Q: What does DFT (r2SCAN) give for the (112) surface of Fe5AlSi4 in P4/mmm (no spin)?
A: The work function φ is 4.84 eV.

Task: estimate the DFT (r2SCAN) result for trigonal LuSnSbO6 in P312.
Answer: density 7.42 g/cm³, decomposition energy (negative if stable) 31 meV/atom and cohesive energy of the solid 5.35 eV per atom